crystal; case; theory; remark; result
Ti in the Σ5 (001) twist grain boundary of FCC Rh; one solute atom per 0.72 nm²; r2SCAN; not checked against measurements; free-surface segregation energy from a substitutional site in bulk Rh (negative if bound) (solute at its most stable site on either fracture surface) -0.36 eV
W at the Rh(111)/TiN(111) coincidence interface with Ti-terminated TiN; one solute atom per 1.00 nm², matched at 16:13 surface cells, rotated by 13.9°, TiN strained by -0.4% and -0.4%; r2SCAN; "not checked against measurements; an idealized interface, with no sites tried inside the TiN; the conductor would break within itself first"; free-surface segregation energy from a substitutional site in bulk Rh (negative if bound) (solute on the TiN fracture surface) 4.02 eV